Simulation summary

compound	theory	remark	result
AlH adsorbed on Al/Sc-terminated Al3Sc(111)	rev-vdW-DF2	-	shortest adsorbate-surface Al-Al bond length 2.58 Å; Al–H bond length in the adsorbate 1.59 Å
Al(N(CH3)2)I2/γ-TiAl(110) (Al termination)	rev-vdW-DF2	some starts fell apart, so it may be short-lived	shortest adsorbate-surface Al-Al bond length 2.75 Å; minimum adsorbate–surface Al–Ti distance 2.75 Å; minimum adsorbate–surface N–Al distance 2.01 Å; minimum adsorbate–surface I–Al distance 2.82 Å; Al–N bond length in the adsorbate 2.00 Å; C–N bond length in the adsorbate 1.48 Å
Al(CH3CH(CH2)CH3)2Cp adsorbed on Al-terminated RuAl(100)	rev-vdW-DF2	-	shortest adsorbate-surface Al-Al bond length 2.51 Å; minimum adsorbate–surface Al–Ru distance 2.79 Å; minimum adsorbate–surface C–Al distance 2.10 Å; longest Al–C bond in the adsorbed species 2.35 Å; d_max(C-C) within the adsorbate 1.58 Å